Calculated properties

Calculations on monoclinic Ta$_2$Pd$_5$Pt$_5$ (C2/m, #12) with DFT-r2SCAN yield an absorption cross section per unit volume of a small sphere in water from 400 to 700 nm of 9.2 μm²/μm³ and an absorption cross section per unit volume of a small sphere in water from 700 to 1350 nm of 3.2 μm²/μm³. With DFT-r2SCAN, we obtain for orthorhombic TmWC$_2$ (Pnma, #62) an absorption cross section per unit volume of a small sphere in water from 400 to 700 nm of 13 μm²/μm³ and an absorption cross section per unit volume of a small sphere in water from 700 to 1350 nm of 7.0 μm²/μm³. With DFT-r2SCAN, we obtain for cubic PdAl$_2$ (Fm$\bar{3}$m, #225) an absorption cross section per unit volume of a small sphere in water from 400 to 700 nm of 39 μm²/μm³ and an absorption cross section per unit volume of a small sphere in water from 700 to 1350 nm of 0.97 μm²/μm³. Calculations on orthorhombic TaWTe$_4$ (Pmn2$_1$, #31) with r²SCAN+rVV10 yield an absorption cross section per unit volume of a small sphere in water from 400 to 700 nm of 9.9 μm²/μm³ and an absorption cross section per unit volume of a small sphere in water from 700 to 1350 nm of 6.0 μm²/μm³. Calculations on orthorhombic YMgPd$_2$In$_4$ (Amm2, #38) with DFT-r2SCAN yield an absorption cross section per unit volume of a small sphere in water from 400 to 700 nm of 16 μm²/μm³ and an absorption cross section per unit volume of a small sphere in water from 700 to 1350 nm of 5.3 μm²/μm³. Calculations on tetragonal Pd$_8$Se (I4/mmm, #139) with DFT-r2SCAN yield an absorption cross section per unit volume of a small sphere in water from 400 to 700 nm of 16 μm²/μm³ and an absorption cross section per unit volume of a small sphere in water from 700 to 1350 nm of 2.3 μm²/μm³. Calculations on Ta5Ru6Cu (Immm) with DFT-r2SCAN yield an absorption cross section per unit volume of a small sphere in water from 400 to 700 nm of 7.3 μm²/μm³ and an absorption cross section per unit volume of a small sphere in water from 700 to 1350 nm of 3.8 μm²/μm³. With DFT-r2SCAN, we obtain for tetragonal Fe$_6$NiIr (P4/mmm, #123) an absorption cross section per unit volume of a small sphere in water from 400 to 700 nm of 15 μm²/μm³ and an absorption cross section per unit volume of a small sphere in water from 700 to 1350 nm of 4.2 μm²/μm³. Calculations on cubic Ca$_3$Pd$_4$Ge$_4$ (I$\bar{4}$3m, #217) with DFT-r2SCAN yield an absorption cross section per unit volume of a small sphere in water from 400 to 700 nm of 23 μm²/μm³ and an absorption cross section per unit volume of a small sphere in water from 700 to 1350 nm of 7.1 μm²/μm³. Calculations on rhombohedral Ba$_2$Pd$_6$SnB (R$\bar{3}$m, #166) with DFT-r2SCAN yield an absorption cross section per unit volume of a small sphere in water from 400 to 700 nm of 23 μm²/μm³ and an absorption cross section per unit volume of a small sphere in water from 700 to 1350 nm of 8.9 μm²/μm³. With DFT-r2SCAN, we obtain for hexagonal SrNi$_9$P$_5$ (P6$_3$/mmc, #194) an absorption cross section per unit volume of a small sphere in water from 400 to 700 nm of 18 μm²/μm³ and an absorption cross section per unit volume of a small sphere in water from 700 to 1350 nm of 5.9 μm²/μm³. Calculations on tetragonal YBi$_2$ (I4/mcm, #140) with r²SCAN+rVV10 yield an absorption cross section per unit volume of a small sphere in water from 400 to 700 nm of 14 μm²/μm³ and an absorption cross section per unit volume of a small sphere in water from 700 to 1350 nm of 5.3 μm²/μm³. Calculations on V12GaAs3 (Pmmm) with DFT-r2SCAN yield an absorption cross section per unit volume of a small sphere in water from 400 to 700 nm of 9.7 μm²/μm³ and an absorption cross section per unit volume of a small sphere in water from 700 to 1350 nm of 3.3 μm²/μm³. With DFT-r2SCAN, we obtain for Ba2GaSn3 (Cm) an absorption cross section per unit volume of a small sphere in water from 400 to 700 nm of 11 μm²/μm³ and an absorption cross section per unit volume of a small sphere in water from 700 to 1350 nm of 4.8 μm²/μm³. Calculations on monoclinic La$_3$Ni$_4$Sn$_2$ (C2/m, #12) with DFT-r2SCAN yield an absorption cross section per unit volume of a small sphere in water from 400 to 700 nm of 17 μm²/μm³ and an absorption cross section per unit volume of a small sphere in water from 700 to 1350 nm of 5.5 μm²/μm³. Calculations on cubic Nb$_{15}$Rh (Pm$\bar{3}$m, #221) with DFT-r2SCAN yield an absorption cross section per unit volume of a small sphere in water from 400 to 700 nm of 12 μm²/μm³ and an absorption cross section per unit volume of a small sphere in water from 700 to 1350 nm of 3.6 μm²/μm³. With DFT-r2SCAN, we obtain for Sc5Se4S (I4/m) an absorption cross section per unit volume of a small sphere in water from 400 to 700 nm of 34 μm²/μm³ and an absorption cross section per unit volume of a small sphere in water from 700 to 1350 nm of 9.8 μm²/μm³. Calculations on hexagonal YCuSn (P6$_3$mc, #186) with DFT-r2SCAN yield an absorption cross section per unit volume of a small sphere in water from 400 to 700 nm of 14 μm²/μm³ and an absorption cross section per unit volume of a small sphere in water from 700 to 1350 nm of 2.6 μm²/μm³. Calculations on rhombohedral Zr$_3$Ni$_4$ (R$\bar{3}$, #148) with DFT-r2SCAN yield an absorption cross section per unit volume of a small sphere in water from 400 to 700 nm of 13 μm²/μm³ and an absorption cross section per unit volume of a small sphere in water from 700 to 1350 nm of 4.9 μm²/μm³. Calculations on La5Ir2AgIn2 (P4/mbm) with DFT-r2SCAN yield an absorption cross section per unit volume of a small sphere in water from 400 to 700 nm of 17 μm²/μm³ and an absorption cross section per unit volume of a small sphere in water from 700 to 1350 nm of 5.4 μm²/μm³. Calculations on monoclinic Ag$_5$Ga$_7$ (C2/m, #12) with DFT-r2SCAN yield an absorption cross section per unit volume of a small sphere in water from 400 to 700 nm of 8.2 μm²/μm³ and an absorption cross section per unit volume of a small sphere in water from 700 to 1350 nm of 2.2 μm²/μm³. With DFT-r2SCAN, we obtain for tetragonal Ca$_2$YIn$_3$ (P4/mmm, #123) an absorption cross section per unit volume of a small sphere in water from 400 to 700 nm of 17 μm²/μm³ and an absorption cross section per unit volume of a small sphere in water from 700 to 1350 nm of 6.4 μm²/μm³. Calculations on hexagonal HfZrAu$_2$Ga$_2$ (P$\bar{6}$m2, #187) with DFT-r2SCAN yield an absorption cross section per unit volume of a small sphere in water from 400 to 700 nm of 11 μm²/μm³ and an absorption cross section per unit volume of a small sphere in water from 700 to 1350 nm of 3.3 μm²/μm³. Calculations on monoclinic ScNb$_5$C$_3$ (C2/m, #12) with DFT-r2SCAN yield an absorption cross section per unit volume of a small sphere in water from 400 to 700 nm of 14 μm²/μm³ and an absorption cross section per unit volume of a small sphere in water from 700 to 1350 nm of 5.6 μm²/μm³.